First-principles data

r2SCAN predicts that the point defect Ga<sub>Cu</sub> in Pt<sub>7</sub>Cu (Fm-3m, cubic) (1/4 substitution) has a lattice constant a of 7.816 Å, a mean distance from the doped site to its 12 nearest neighbours of 2.767 Å and a change in volume per atom of 0.399 %.
r2SCAN gives the point defect W<sub>Mo</sub> (site 2 of 6) in Nb<sub>2</sub>Mo<sub>6</sub>C<sub>3</sub>N<sub>5</sub> (P3m1, trigonal) (16.7% W-doped) a lattice constant a of 2.899 Å, a lattice constant c of 22.93 Å, a mean distance from the doped site to its 6 nearest neighbours of 2.215 Å and a change in volume per atom of 0.088 %.